First-principles data

[vdW-DF] titanium vanadium nitride (Ti2VN3) (I4/mmm), (001) surface, slab thickness = 12.5 Å: work function Φ = 3.1 eV
[GGA-PBEsol] Ga (Cmce), (001) surface, slab thickness = 6.7 Å: work function Φ = 4.3 eV; vs measured: Ga (Cmce): work function = 4.19 eV
[GGA-PBE] rhodium telluride (Rh3Te2) (Cmcm), (100) surface, slab thickness = 3.7 Å: work function Φ = 4.4 eV
[GGA-PBEsol] manganese niobium arsenide (MnNbAs2) (P-3m1), (10-10) surface, slab thickness = 12.4 Å: work function Φ = 4.9 eV
[GGA-PBEsol] W-Mo compound WMo2 (Fmmm), (010) surface, slab thickness = 8.9 Å: work function Φ = 4.8 eV
[r²SCAN] iridium silicide (IrSi2), thin film exposing the (111) face, ~10 Å thick: work function Φ = 5.2 eV
[GGA-PBEsol] AuIn2, (111) film, about 11 Å thick, with Si for the outermost In: work function Φ = 4.8 eV
[GGA-PBE] molybdenum phosphide (MoP2) (C2/m), (100) surface, slab thickness = 11.1 Å: work function Φ = 4.6 eV
[GGA-PBEsol] nickel silicide (NiSi) (Pmmn), (100) surface, slab thickness = 10.4 Å: work function Φ = 4.7 eV; vs measured: NiSi (Pnma): work function = 4.84 eV (approximate value)
[GGA-PBE] rhodium telluride (RhTe2) (Pnnm), (100) surface, slab thickness = 5.4 Å: work function Φ = 4.7 eV
[GGA-PBE] Fe2CoAl (P4/mmm), (110) surface, 7.7 Å film: work function Φ = 4.4 eV
[GGA-PBE] platinum copper gallium arsenide (PtCuGaAs) (P3m1), (11-20) surface, slab thickness = 5.7 Å: work function Φ = 4.7 eV
[revPBE] titanium bromide (TiBr3), Ru_Ti in a sheet, 1/8 substitution: work function Φ = 4.6 eV
[GGA-PBE] CaF2-type CoSi2, (111) surface, slab thickness = 12.4 Å: work function Φ = 5.0 eV; vs measured: CoSi2 (Fm-3m): work function = 4.4 eV
[LDA] BaFe2S4 (I4/m), (100) surface, 10.9 Å film (remark: doubtful): work function Φ = 4.6 eV
[r²SCAN] Ti3Ta3Ru4Cu2 (P-3m1), (10-10) surface, 3.8 Å film: work function Φ = 3.9 eV